Relaxed structures from a DFT study of Zn at the Σ9 (114)[1-10] symmetric tilt grain boundary in fcc Rh

They can include metastable forms and reference structures, such as a clean host or a free molecule. Learned potentials proposed many of the starting structures, and made any amorphous part.

A slab (215 Rh and 1 Zn atoms, net moment 4.4 μB), relaxed in r2SCAN with the first 32 atoms held:
216
Lattice="10.7498 0 0 5.3749 11.4019 0 0 0 37.09" pbc="T T F"
Rh 3.36 7.096 17.914
Rh 6.048 7.096 17.914
Rh 8.735 7.096 17.914
Rh 11.423 7.096 17.914
Rh 2.017 0.627 18.522
Rh 4.704 0.627 18.522
Rh 7.391 0.627 18.522
Rh 10.079 0.627 18.522
Rh 4.704 5.004 19.015
Rh 7.391 5.004 19.015
Rh 10.079 5.004 19.015
Rh 12.767 5.004 19.015
Rh 4.704 8.548 19.587
Rh 7.391 8.548 19.587
Rh 10.079 8.548 19.587
Rh 12.767 8.548 19.587
Rh 3.36 2.859 19.709
Rh 6.048 2.859 19.709
Rh 8.735 2.859 19.709
Rh 11.423 2.859 19.709
Rh 6.048 10.693 20.263
Rh 8.735 10.693 20.263
Rh 11.423 10.693 20.263
Rh 14.11 10.693 20.263
Rh 3.36 6.315 20.772
Rh 6.048 6.315 20.772
Rh 8.735 6.315 20.772
Rh 11.423 6.315 20.772
Rh 2.017 1.376 21.355
Rh 4.704 1.376 21.355
Rh 7.391 1.376 21.355
Rh 10.079 1.376 21.355
Rh 6.034 5.944 6.49
Rh 8.751 5.946 6.49
Rh 3.317 5.977 6.516
Rh 11.466 5.976 6.516
Rh 3.355 3.23 7.386
Rh 6.048 3.241 7.388
Rh 8.735 3.241 7.388
Rh 11.429 3.229 7.386
Zn 12.766 8.028 7.6
Rh 4.713 7.869 7.696
Rh 7.392 7.877 7.687
Rh 10.071 7.869 7.696
Rh 2.017 0.878 7.953
Rh 4.706 0.885 7.957
Rh 7.392 0.882 7.968
Rh 10.078 0.886 7.957
Rh 4.701 5.325 8.58
Rh 7.392 5.329 8.576
Rh 10.083 5.325 8.581
Rh 12.767 5.331 8.588
Rh 6.043 9.917 8.887
Rh 8.742 9.917 8.888
Rh 11.416 9.95 8.911
Rh 14.119 9.949 8.913
Rh 2.017 2.846 9.573
Rh 4.706 2.857 9.576
Rh 7.392 2.855 9.577
Rh 10.079 2.857 9.576
Rh 6.042 7.316 9.9
Rh 8.742 7.315 9.9
Rh 11.439 7.314 9.877
Rh 14.095 7.313 9.877
Rh 2.017 0.32 10.415
Rh 4.702 0.309 10.417
Rh 7.392 0.316 10.426
Rh 10.082 0.309 10.418
Rh 3.359 4.776 10.814
Rh 6.047 4.779 10.812
Rh 8.737 4.779 10.812
Rh 11.424 4.776 10.814
Rh 4.704 9.206 11.211
Rh 7.393 9.212 11.206
Rh 10.081 9.206 11.211
Rh 12.767 9.207 11.207
Rh 3.364 2.217 11.754
Rh 6.047 2.226 11.757
Rh 8.737 2.226 11.757
Rh 11.42 2.217 11.754
Rh 4.707 6.69 12.128
Rh 7.392 6.691 12.118
Rh 10.077 6.689 12.129
Rh 12.767 6.693 12.113
Rh 6.05 11.079 12.636
Rh 8.733 11.079 12.636
Rh 11.422 11.077 12.634
Rh 14.111 11.076 12.634
Rh 4.703 4.143 13.042
Rh 7.392 4.149 13.039
Rh 10.081 4.143 13.043
Rh 2.017 4.154 13.038
Rh 6.05 8.595 13.502
Rh 8.734 8.595 13.502
Rh 11.423 8.59 13.501
Rh 14.111 8.59 13.501
Rh 2.017 1.559 13.974
Rh 4.705 1.555 13.979
Rh 7.392 1.557 13.975
Rh 10.078 1.554 13.979
Rh 6.043 6.082 14.344
Rh 8.739 6.082 14.344
Rh 3.359 6.082 14.353
Rh 11.423 6.081 14.353
Rh 7.392 10.46 14.946
Rh 10.08 10.459 14.945
Rh 12.767 10.46 14.944
Rh 15.455 10.459 14.945
Rh 3.36 3.474 15.217
Rh 6.048 3.476 15.217
Rh 8.736 3.476 15.217
Rh 11.424 3.474 15.217
Rh 4.703 7.988 15.784
Rh 7.391 7.988 15.782
Rh 10.08 7.988 15.783
Rh 12.766 7.99 15.784
Rh 0.673 0.943 16.236
Rh 3.36 0.943 16.235
Rh 6.048 0.943 16.234
Rh 8.735 0.943 16.234
Rh 4.703 5.369 16.478
Rh 7.391 5.371 16.472
Rh 10.08 5.369 16.477
Rh 12.766 5.367 16.48
Rh 2.017 2.934 17.415
Rh 4.705 2.935 17.415
Rh 7.392 2.936 17.413
Rh 10.079 2.935 17.416
Rh 6.047 9.837 17.385
Rh 8.735 9.836 17.385
Rh 11.422 9.838 17.382
Rh 14.109 9.837 17.381
Rh 2.016 4.138 21.917
Rh 4.703 4.139 21.919
Rh 7.391 4.139 21.916
Rh 10.078 4.139 21.919
Rh 6.048 8.628 21.876
Rh 8.735 8.628 21.875
Rh 11.422 8.628 21.876
Rh 14.11 8.629 21.876
Rh 6.047 11.062 22.809
Rh 8.735 11.061 22.809
Rh 11.422 11.061 22.809
Rh 14.109 11.062 22.809
Rh 4.704 6.648 23.067
Rh 7.391 6.648 23.067
Rh 10.079 6.648 23.067
Rh 12.766 6.648 23.067
Rh 3.36 2.279 23.474
Rh 6.047 2.279 23.474
Rh 8.735 2.279 23.473
Rh 11.422 2.279 23.473
Rh 4.704 9.17 24.077
Rh 7.391 9.17 24.077
Rh 10.079 9.17 24.077
Rh 12.766 9.169 24.077
Rh 3.361 4.753 24.35
Rh 6.048 4.753 24.35
Rh 8.735 4.753 24.35
Rh 11.423 4.753 24.35
Rh 2.016 0.363 24.935
Rh 4.704 0.363 24.935
Rh 7.391 0.363 24.935
Rh 10.079 0.363 24.935
Rh 6.047 7.27 25.341
Rh 8.735 7.27 25.341
Rh 11.422 7.27 25.341
Rh 14.11 7.27 25.341
Rh 2.016 2.875 25.753
Rh 4.704 2.875 25.753
Rh 7.391 2.875 25.753
Rh 10.079 2.875 25.753
Rh 6.047 9.843 26.273
Rh 8.735 9.843 26.273
Rh 11.422 9.843 26.273
Rh 14.11 9.843 26.273
Rh 4.704 5.375 26.63
Rh 7.391 5.375 26.63
Rh 10.078 5.375 26.63
Rh 12.766 5.375 26.63
Rh 0.673 0.959 27.148
Rh 3.36 0.959 27.148
Rh 6.048 0.959 27.148
Rh 8.735 0.959 27.148
Rh 4.703 7.888 27.569
Rh 7.39 7.888 27.569
Rh 10.078 7.888 27.569
Rh 12.765 7.888 27.569
Rh 3.36 3.464 27.984
Rh 6.047 3.464 27.984
Rh 8.735 3.464 27.984
Rh 11.422 3.464 27.984
Rh 7.392 10.46 28.474
Rh 10.079 10.46 28.474
Rh 12.767 10.46 28.474
Rh 15.454 10.46 28.474
Rh 3.36 6.038 28.925
Rh 6.048 6.038 28.925
Rh 8.735 6.038 28.925
Rh 11.423 6.038 28.925
Rh 2.017 1.624 29.427
Rh 4.705 1.624 29.427
Rh 7.392 1.624 29.427
Rh 10.079 1.624 29.427
Rh 6.048 8.569 29.725
Rh 8.736 8.568 29.725
Rh 11.423 8.568 29.725
Rh 14.11 8.569 29.725
Rh 2.017 4.142 30.102
Rh 4.704 4.142 30.102
Rh 7.391 4.142 30.102
Rh 10.079 4.142 30.102
Rh 6.048 11.108 30.59
Rh 8.735 11.108 30.59
Rh 11.423 11.108 30.59
Rh 14.11 11.108 30.59

A slab (215 Rh and 1 Zn atoms, net moment 4.2 μB), relaxed in r2SCAN with the first 32 atoms held:
216
Lattice="10.7498 0 0 5.3749 11.4019 0 0 0 37.09" pbc="T T F"
Rh 3.36 7.096 17.914
Rh 6.048 7.096 17.914
Rh 8.735 7.096 17.914
Rh 11.423 7.096 17.914
Rh 2.017 0.627 18.522
Rh 4.704 0.627 18.522
Rh 7.391 0.627 18.522
Rh 10.079 0.627 18.522
Rh 4.704 5.004 19.015
Rh 7.391 5.004 19.015
Rh 10.079 5.004 19.015
Rh 12.767 5.004 19.015
Rh 4.704 8.548 19.587
Rh 7.391 8.548 19.587
Rh 10.079 8.548 19.587
Rh 12.767 8.548 19.587
Rh 3.36 2.859 19.709
Rh 6.048 2.859 19.709
Rh 8.735 2.859 19.709
Rh 11.423 2.859 19.709
Rh 6.048 10.693 20.263
Rh 8.735 10.693 20.263
Rh 11.423 10.693 20.263
Rh 14.11 10.693 20.263
Rh 3.36 6.315 20.772
Rh 6.048 6.315 20.772
Rh 8.735 6.315 20.772
Rh 11.423 6.315 20.772
Rh 2.017 1.376 21.355
Rh 4.704 1.376 21.355
Rh 7.391 1.376 21.355
Rh 10.079 1.376 21.355
Rh 3.361 5.946 6.498
Rh 6.048 5.946 6.498
Rh 8.736 5.946 6.498
Rh 11.423 5.946 6.498
Rh 3.361 3.239 7.383
Rh 6.048 3.239 7.383
Rh 8.736 3.239 7.383
Rh 11.423 3.239 7.383
Rh 4.704 7.884 7.696
Rh 7.392 7.884 7.696
Rh 10.079 7.884 7.696
Rh 12.766 7.884 7.696
Rh 2.018 0.885 7.955
Rh 4.705 0.885 7.955
Rh 7.393 0.885 7.955
Rh 10.08 0.885 7.955
Rh 4.705 5.326 8.582
Rh 7.392 5.326 8.582
Rh 10.08 5.326 8.582
Rh 12.767 5.326 8.582
Rh 6.049 9.922 8.886
Rh 8.736 9.922 8.886
Rh 11.423 9.922 8.886
Rh 14.111 9.922 8.886
Rh 2.017 2.854 9.573
Rh 4.705 2.854 9.573
Rh 7.392 2.854 9.573
Rh 10.08 2.854 9.573
Rh 6.049 7.318 9.898
Rh 8.736 7.318 9.898
Rh 11.424 7.318 9.898
Rh 14.111 7.318 9.898
Rh 2.017 0.31 10.415
Rh 4.705 0.31 10.415
Rh 7.392 0.31 10.415
Rh 10.079 0.31 10.415
Rh 3.361 4.776 10.811
Rh 6.048 4.776 10.811
Rh 8.736 4.776 10.811
Rh 11.423 4.776 10.811
Rh 4.705 9.211 11.216
Rh 7.393 9.211 11.216
Rh 10.08 9.211 11.216
Rh 12.767 9.211 11.216
Rh 3.361 2.222 11.752
Rh 6.048 2.222 11.752
Rh 8.736 2.222 11.752
Rh 11.423 2.222 11.752
Rh 4.705 6.691 12.119
Rh 7.392 6.691 12.119
Rh 10.079 6.691 12.119
Rh 12.767 6.691 12.119
Rh 6.048 11.081 12.632
Rh 8.736 11.08 12.632
Rh 11.423 11.08 12.632
Rh 14.11 11.08 12.632
Rh 2.017 4.149 13.04
Rh 4.705 4.149 13.04
Rh 7.392 4.149 13.04
Rh 10.08 4.149 13.04
Rh 6.048 8.592 13.503
Rh 8.736 8.592 13.503
Rh 11.423 8.592 13.503
Rh 14.111 8.592 13.503
Rh 2.017 1.558 13.975
Rh 4.704 1.558 13.975
Rh 7.392 1.558 13.975
Rh 10.079 1.558 13.975
Rh 3.36 6.081 14.351
Rh 6.048 6.081 14.351
Rh 8.735 6.081 14.351
Rh 11.422 6.081 14.351
Rh 7.393 10.46 14.944
Rh 10.08 10.46 14.943
Rh 12.767 10.46 14.944
Rh 15.455 10.46 14.943
Rh 3.361 3.476 15.217
Rh 6.048 3.476 15.217
Rh 8.736 3.476 15.217
Rh 11.423 3.476 15.217
Rh 4.704 7.988 15.782
Rh 7.391 7.988 15.782
Rh 10.079 7.988 15.782
Rh 12.766 7.988 15.782
Rh 0.673 0.943 16.234
Rh 3.361 0.943 16.233
Rh 6.048 0.943 16.234
Rh 8.736 0.943 16.234
Rh 4.704 5.369 16.478
Rh 7.391 5.368 16.478
Rh 10.079 5.369 16.478
Rh 12.766 5.369 16.478
Rh 2.017 2.934 17.414
Rh 4.705 2.935 17.415
Rh 7.392 2.934 17.414
Rh 10.079 2.935 17.415
Rh 6.047 9.837 17.382
Rh 8.735 9.837 17.382
Rh 11.422 9.836 17.38
Rh 14.109 9.836 17.38
Rh 2.016 4.138 21.917
Rh 4.704 4.138 21.918
Rh 7.391 4.142 21.914
Rh 10.078 4.138 21.919
Rh 6.048 8.628 21.876
Rh 8.735 8.628 21.876
Rh 11.423 8.629 21.875
Rh 14.11 8.629 21.876
Rh 6.047 11.061 22.808
Rh 8.734 11.06 22.808
Rh 11.419 11.064 22.812
Rh 14.112 11.064 22.812
Rh 4.703 6.645 23.064
Rh 10.079 6.646 23.064
Rh 12.766 6.647 23.068
Rh 7.391 6.65 23.069
Rh 3.36 2.278 23.476
Rh 6.049 2.283 23.472
Rh 8.733 2.283 23.472
Rh 11.422 2.278 23.476
Rh 4.704 9.163 24.074
Rh 7.391 9.17 24.079
Rh 10.079 9.164 24.074
Rh 12.766 9.169 24.078
Rh 6.049 4.754 24.349
Rh 8.734 4.754 24.349
Rh 3.36 4.751 24.352
Rh 11.424 4.751 24.352
Rh 2.017 0.365 24.935
Rh 4.713 0.362 24.925
Rh 7.392 0.364 24.935
Rh 10.07 0.362 24.925
Rh 6.044 7.265 25.344
Rh 8.738 7.265 25.344
Rh 11.422 7.27 25.34
Rh 14.11 7.27 25.34
Rh 2.016 2.876 25.765
Rh 4.705 2.874 25.754
Rh 7.391 2.874 25.759
Rh 10.077 2.874 25.754
Rh 6.048 9.846 26.267
Rh 8.734 9.846 26.267
Rh 11.421 9.846 26.271
Rh 14.11 9.846 26.271
Rh 4.704 5.371 26.63
Rh 7.391 5.379 26.634
Rh 10.079 5.372 26.63
Rh 12.766 5.378 26.63
Rh 0.679 0.965 27.149
Rh 3.354 0.965 27.148
Rh 6.042 0.959 27.144
Rh 8.74 0.959 27.144
Rh 4.701 7.894 27.563
Rh 7.391 7.895 27.575
Rh 10.08 7.893 27.563
Rh 12.765 7.89 27.567
Rh 3.36 3.462 27.997
Rh 6.045 3.459 27.988
Rh 8.737 3.459 27.988
Rh 11.421 3.462 27.997
Rh 7.392 10.481 28.467
Rh 10.07 10.466 28.471
Rh 12.766 10.466 28.474
Rh 15.462 10.466 28.471
Rh 3.369 6.048 28.919
Rh 6.05 6.04 28.921
Rh 8.732 6.04 28.922
Rh 11.414 6.047 28.919
Rh 4.705 1.607 29.424
Rh 7.392 1.617 29.439
Rh 10.079 1.606 29.424
Zn 2.017 1.652 29.504
Rh 6.052 8.568 29.724
Rh 8.732 8.568 29.724
Rh 11.421 8.577 29.72
Rh 14.112 8.576 29.72
Rh 7.392 4.144 30.098
Rh 2.017 4.2 30.111
Rh 4.7 4.152 30.096
Rh 10.083 4.151 30.096
Rh 6.08 11.09 30.602
Rh 8.703 11.089 30.602
Rh 11.412 11.1 30.595
Rh 14.12 11.1 30.595

A slab (216 Rh and 1 Zn atoms, net moment 4.2 μB), relaxed in r2SCAN with the first 32 atoms held:
217
Lattice="10.7498 0 0 5.3749 11.4019 0 0 0 37.09" pbc="T T F"
Rh 3.36 7.096 17.914
Rh 6.048 7.096 17.914
Rh 8.735 7.096 17.914
Rh 11.423 7.096 17.914
Rh 2.017 0.627 18.522
Rh 4.704 0.627 18.522
Rh 7.391 0.627 18.522
Rh 10.079 0.627 18.522
Rh 4.704 5.004 19.015
Rh 7.391 5.004 19.015
Rh 10.079 5.004 19.015
Rh 12.767 5.004 19.015
Rh 4.704 8.548 19.587
Rh 7.391 8.548 19.587
Rh 10.079 8.548 19.587
Rh 12.767 8.548 19.587
Rh 3.36 2.859 19.709
Rh 6.048 2.859 19.709
Rh 8.735 2.859 19.709
Rh 11.423 2.859 19.709
Rh 6.048 10.693 20.263
Rh 8.735 10.693 20.263
Rh 11.423 10.693 20.263
Rh 14.11 10.693 20.263
Rh 3.36 6.315 20.772
Rh 6.048 6.315 20.772
Rh 8.735 6.315 20.772
Rh 11.423 6.315 20.772
Rh 2.017 1.376 21.355
Rh 4.704 1.376 21.355
Rh 7.391 1.376 21.355
Rh 10.079 1.376 21.355
Rh 3.361 5.947 6.498
Rh 6.048 5.947 6.498
Rh 8.736 5.947 6.498
Rh 11.423 5.947 6.498
Rh 3.361 3.238 7.383
Rh 6.048 3.238 7.383
Rh 8.735 3.238 7.383
Rh 11.423 3.238 7.383
Rh 4.704 7.885 7.695
Rh 7.391 7.885 7.695
Rh 10.079 7.885 7.696
Rh 12.766 7.885 7.696
Rh 2.017 0.884 7.955
Rh 4.704 0.884 7.955
Rh 7.392 0.885 7.955
Rh 10.079 0.885 7.955
Rh 4.705 5.326 8.581
Rh 7.392 5.326 8.581
Rh 10.079 5.326 8.581
Rh 12.767 5.326 8.581
Rh 6.048 9.922 8.885
Rh 8.736 9.922 8.885
Rh 11.423 9.922 8.885
Rh 14.111 9.922 8.885
Rh 2.017 2.854 9.573
Rh 4.705 2.854 9.573
Rh 7.392 2.854 9.573
Rh 10.079 2.854 9.573
Rh 6.048 7.318 9.897
Rh 8.736 7.318 9.897
Rh 11.423 7.318 9.898
Rh 14.111 7.318 9.898
Rh 2.017 0.31 10.415
Rh 4.704 0.31 10.415
Rh 7.392 0.31 10.415
Rh 10.079 0.31 10.415
Rh 3.361 4.776 10.81
Rh 6.048 4.776 10.81
Rh 8.736 4.776 10.811
Rh 11.423 4.776 10.81
Rh 4.705 9.211 11.216
Rh 7.393 9.211 11.216
Rh 10.08 9.212 11.216
Rh 12.767 9.211 11.216
Rh 3.361 2.223 11.752
Rh 6.048 2.223 11.752
Rh 8.736 2.223 11.752
Rh 11.423 2.223 11.752
Rh 4.704 6.691 12.119
Rh 7.392 6.691 12.119
Rh 10.079 6.691 12.119
Rh 12.767 6.691 12.119
Rh 6.048 11.081 12.632
Rh 8.736 11.081 12.632
Rh 11.423 11.081 12.632
Rh 14.11 11.081 12.632
Rh 2.017 4.149 13.04
Rh 4.705 4.149 13.04
Rh 7.392 4.149 13.04
Rh 10.079 4.149 13.04
Rh 6.048 8.592 13.503
Rh 8.736 8.592 13.503
Rh 11.423 8.592 13.503
Rh 14.111 8.592 13.503
Rh 2.017 1.558 13.975
Rh 4.704 1.558 13.975
Rh 7.392 1.558 13.975
Rh 10.079 1.558 13.975
Rh 3.36 6.081 14.351
Rh 6.047 6.081 14.351
Rh 8.735 6.081 14.351
Rh 11.422 6.081 14.351
Rh 7.392 10.46 14.943
Rh 10.08 10.46 14.944
Rh 12.767 10.46 14.943
Rh 15.455 10.46 14.943
Rh 3.361 3.476 15.217
Rh 6.048 3.476 15.217
Rh 8.736 3.476 15.217
Rh 11.423 3.476 15.217
Rh 4.704 7.988 15.782
Rh 7.391 7.988 15.782
Rh 10.079 7.988 15.782
Rh 12.766 7.988 15.782
Rh 0.673 0.943 16.234
Rh 3.361 0.943 16.234
Rh 6.048 0.943 16.233
Rh 8.735 0.943 16.233
Rh 4.704 5.368 16.478
Rh 7.391 5.369 16.478
Rh 10.079 5.368 16.478
Rh 12.766 5.368 16.478
Rh 2.017 2.934 17.415
Rh 4.704 2.934 17.415
Rh 7.392 2.934 17.414
Rh 10.079 2.934 17.415
Rh 6.047 9.837 17.381
Rh 8.735 9.837 17.382
Rh 11.422 9.837 17.382
Rh 14.11 9.837 17.382
Rh 2.015 4.138 21.917
Rh 4.702 4.138 21.917
Rh 7.391 4.135 21.908
Rh 10.079 4.139 21.919
Rh 6.047 8.629 21.876
Rh 8.736 8.629 21.876
Rh 11.423 8.629 21.877
Rh 14.109 8.629 21.877
Rh 6.047 11.062 22.809
Rh 8.734 11.062 22.809
Rh 11.423 11.061 22.809
Rh 14.108 11.062 22.809
Rh 4.703 6.649 23.067
Rh 7.391 6.649 23.068
Rh 10.079 6.65 23.067
Rh 12.766 6.649 23.069
Rh 3.359 2.278 23.474
Rh 6.046 2.277 23.476
Rh 8.737 2.277 23.476
Rh 11.424 2.278 23.474
Rh 4.702 9.17 24.078
Rh 7.391 9.172 24.077
Rh 10.08 9.17 24.078
Rh 12.766 9.17 24.079
Rh 3.362 4.752 24.346
Rh 6.051 4.751 24.342
Rh 8.732 4.751 24.343
Rh 11.42 4.752 24.346
Rh 2.016 0.365 24.933
Rh 4.705 0.361 24.936
Rh 7.391 0.359 24.938
Rh 10.078 0.361 24.936
Rh 6.048 7.271 25.336
Rh 8.734 7.271 25.336
Rh 11.424 7.271 25.346
Rh 14.108 7.271 25.346
Rh 7.391 2.872 25.749
Rh 2.017 2.875 25.756
Rh 4.707 2.874 25.751
Rh 10.076 2.874 25.751
Rh 6.048 9.843 26.273
Rh 8.734 9.843 26.273
Rh 11.421 9.84 26.28
Rh 14.11 9.84 26.28
Rh 4.707 5.373 26.619
Rh 7.391 5.373 26.624
Rh 10.075 5.373 26.62
Rh 12.766 5.372 26.619
Rh 0.675 0.963 27.145
Rh 3.357 0.964 27.145
Rh 6.047 0.958 27.149
Rh 8.735 0.958 27.149
Rh 4.705 7.891 27.572
Rh 7.39 7.888 27.57
Rh 10.075 7.89 27.572
Rh 12.765 7.888 27.583
Rh 3.357 3.466 27.992
Rh 6.045 3.464 27.984
Rh 8.736 3.464 27.984
Rh 11.425 3.466 27.992
Rh 7.391 10.458 28.475
Rh 10.075 10.466 28.477
Rh 12.766 10.458 28.486
Rh 15.458 10.466 28.477
Rh 3.404 6.017 28.894
Rh 6.059 6.035 28.923
Rh 8.724 6.035 28.923
Rh 11.378 6.017 28.894
Rh 2.017 1.626 29.425
Rh 4.704 1.624 29.426
Rh 7.392 1.623 29.429
Rh 10.08 1.624 29.426
Rh 6.052 8.571 29.73
Rh 8.731 8.571 29.73
Rh 11.412 8.575 29.753
Rh 14.121 8.575 29.752
Rh 4.715 4.135 30.112
Rh 7.391 4.133 30.104
Rh 10.068 4.135 30.112
Rh 2.016 4.154 30.141
Rh 6.048 11.111 30.592
Rh 8.735 11.111 30.592
Rh 11.419 11.121 30.597
Rh 14.114 11.121 30.597
Zn 12.766 6.705 30.911

A slab (216 Rh and 1 Zn atoms, net moment 4.2 μB), relaxed in r2SCAN with the first 32 atoms held:
217
Lattice="10.7498 0 0 5.3749 11.4019 0 0 0 37.09" pbc="T T F"
Rh 3.36 7.096 17.914
Rh 6.048 7.096 17.914
Rh 8.735 7.096 17.914
Rh 11.423 7.096 17.914
Rh 2.017 0.627 18.522
Rh 4.704 0.627 18.522
Rh 7.391 0.627 18.522
Rh 10.079 0.627 18.522
Rh 4.704 5.004 19.015
Rh 7.391 5.004 19.015
Rh 10.079 5.004 19.015
Rh 12.767 5.004 19.015
Rh 4.704 8.548 19.587
Rh 7.391 8.548 19.587
Rh 10.079 8.548 19.587
Rh 12.767 8.548 19.587
Rh 3.36 2.859 19.709
Rh 6.048 2.859 19.709
Rh 8.735 2.859 19.709
Rh 11.423 2.859 19.709
Rh 6.048 10.693 20.263
Rh 8.735 10.693 20.263
Rh 11.423 10.693 20.263
Rh 14.11 10.693 20.263
Rh 3.36 6.315 20.772
Rh 6.048 6.315 20.772
Rh 8.735 6.315 20.772
Rh 11.423 6.315 20.772
Rh 2.017 1.376 21.355
Rh 4.704 1.376 21.355
Rh 7.391 1.376 21.355
Rh 10.079 1.376 21.355
Rh 3.361 5.946 6.498
Rh 6.048 5.946 6.498
Rh 8.736 5.946 6.498
Rh 11.423 5.946 6.498
Rh 3.36 3.238 7.383
Rh 6.048 3.238 7.383
Rh 8.735 3.238 7.383
Rh 11.423 3.238 7.383
Rh 4.704 7.884 7.695
Rh 7.391 7.884 7.695
Rh 10.079 7.884 7.696
Rh 12.766 7.884 7.696
Rh 2.017 0.885 7.955
Rh 4.705 0.885 7.955
Rh 7.392 0.885 7.955
Rh 10.079 0.885 7.955
Rh 4.705 5.325 8.581
Rh 7.392 5.325 8.581
Rh 10.08 5.325 8.581
Rh 12.767 5.325 8.581
Rh 6.048 9.921 8.886
Rh 8.736 9.921 8.886
Rh 11.423 9.921 8.886
Rh 14.111 9.921 8.886
Rh 2.017 2.854 9.573
Rh 4.705 2.854 9.573
Rh 7.392 2.854 9.573
Rh 10.079 2.854 9.573
Rh 6.049 7.318 9.897
Rh 8.736 7.318 9.897
Rh 11.424 7.318 9.897
Rh 14.111 7.318 9.897
Rh 2.017 0.309 10.415
Rh 4.705 0.309 10.415
Rh 7.392 0.309 10.415
Rh 10.08 0.309 10.415
Rh 3.361 4.775 10.811
Rh 6.048 4.775 10.811
Rh 8.736 4.775 10.811
Rh 11.423 4.775 10.811
Rh 4.705 9.211 11.216
Rh 7.393 9.211 11.216
Rh 10.08 9.211 11.216
Rh 12.767 9.211 11.216
Rh 3.361 2.222 11.752
Rh 6.048 2.222 11.752
Rh 8.736 2.222 11.752
Rh 11.423 2.222 11.752
Rh 4.705 6.69 12.119
Rh 7.392 6.69 12.119
Rh 10.079 6.69 12.119
Rh 12.767 6.69 12.119
Rh 6.048 11.08 12.632
Rh 8.736 11.08 12.632
Rh 11.423 11.08 12.632
Rh 14.11 11.08 12.632
Rh 2.017 4.148 13.04
Rh 4.705 4.149 13.04
Rh 7.392 4.149 13.04
Rh 10.08 4.149 13.04
Rh 6.048 8.591 13.503
Rh 8.736 8.591 13.503
Rh 11.423 8.591 13.503
Rh 14.111 8.591 13.503
Rh 2.017 1.558 13.975
Rh 4.704 1.558 13.975
Rh 7.392 1.558 13.975
Rh 10.079 1.558 13.975
Rh 3.36 6.08 14.351
Rh 6.048 6.08 14.351
Rh 8.735 6.08 14.351
Rh 11.422 6.08 14.351
Rh 7.393 10.46 14.944
Rh 10.08 10.46 14.943
Rh 12.768 10.46 14.943
Rh 15.455 10.46 14.944
Rh 3.361 3.476 15.217
Rh 6.048 3.476 15.217
Rh 8.736 3.476 15.217
Rh 11.423 3.476 15.217
Rh 4.704 7.988 15.782
Rh 7.392 7.988 15.782
Rh 10.079 7.988 15.782
Rh 12.766 7.988 15.782
Rh 0.673 0.943 16.234
Rh 3.361 0.943 16.234
Rh 6.048 0.943 16.233
Rh 8.735 0.943 16.234
Rh 4.704 5.368 16.478
Rh 7.391 5.368 16.478
Rh 10.079 5.368 16.479
Rh 12.766 5.368 16.478
Rh 2.017 2.934 17.415
Rh 4.705 2.934 17.415
Rh 7.392 2.934 17.415
Rh 10.08 2.934 17.415
Rh 6.047 9.836 17.38
Rh 8.735 9.836 17.381
Rh 11.422 9.836 17.379
Rh 14.109 9.836 17.381
Rh 2.016 4.138 21.919
Rh 4.703 4.138 21.917
Rh 7.391 4.138 21.918
Rh 10.078 4.138 21.919
Rh 6.048 8.628 21.876
Rh 8.736 8.628 21.877
Rh 11.423 8.627 21.876
Rh 14.109 8.628 21.877
Rh 6.048 11.06 22.808
Rh 8.735 11.06 22.806
Rh 11.423 11.058 22.803
Rh 14.11 11.06 22.807
Rh 4.704 6.648 23.067
Rh 7.391 6.648 23.067
Rh 10.079 6.647 23.068
Rh 12.766 6.647 23.068
Rh 3.359 2.279 23.474
Rh 6.048 2.278 23.478
Rh 8.736 2.279 23.474
Rh 11.423 2.278 23.476
Rh 4.705 9.169 24.077
Rh 7.391 9.169 24.078
Rh 10.078 9.169 24.08
Rh 12.768 9.169 24.079
Rh 6.048 4.755 24.35
Rh 3.36 4.753 24.35
Rh 8.737 4.753 24.35
Rh 11.423 4.753 24.353
Rh 2.021 0.361 24.931
Rh 4.709 0.362 24.929
Rh 7.387 0.362 24.929
Rh 10.075 0.361 24.931
Rh 6.048 7.272 25.341
Rh 8.735 7.269 25.342
Rh 11.423 7.267 25.343
Rh 14.111 7.269 25.342
Rh 4.705 2.876 25.746
Rh 7.391 2.876 25.746
Rh 2.015 2.874 25.759
Rh 10.081 2.874 25.759
Rh 6.048 9.845 26.276
Rh 8.737 9.842 26.273
Rh 11.423 9.839 26.27
Rh 14.108 9.842 26.273
Rh 4.704 5.375 26.631
Rh 7.391 5.375 26.631
Rh 10.078 5.374 26.637
Rh 12.767 5.374 26.637
Rh 0.673 0.958 27.139
Rh 3.363 0.958 27.14
Rh 6.048 0.957 27.145
Rh 8.733 0.958 27.14
Rh 4.706 7.89 27.571
Rh 7.388 7.889 27.572
Rh 10.077 7.887 27.57
Rh 12.767 7.887 27.569
Rh 3.365 3.463 27.987
Rh 6.048 3.464 27.984
Rh 8.731 3.463 27.988
Rh 11.422 3.465 27.998
Rh 7.39 10.465 28.484
Rh 10.078 10.459 28.475
Rh 12.768 10.459 28.474
Rh 15.456 10.465 28.483
Rh 3.364 6.042 28.926
Rh 6.048 6.033 28.926
Rh 8.732 6.042 28.926
Rh 11.423 6.038 28.937
Rh 2.064 1.606 29.398
Rh 4.719 1.62 29.426
Rh 7.378 1.62 29.425
Rh 10.034 1.606 29.398
Rh 6.048 8.578 29.727
Rh 8.736 8.571 29.726
Rh 11.423 8.565 29.725
Rh 14.11 8.57 29.725
Rh 4.708 4.141 30.109
Rh 7.389 4.141 30.108
Rh 2.024 4.153 30.124
Rh 10.073 4.152 30.124
Rh 6.048 11.133 30.631
Rh 8.745 11.101 30.6
Rh 11.423 11.095 30.592
Rh 14.101 11.101 30.599
Zn 11.424 2.32 31.388
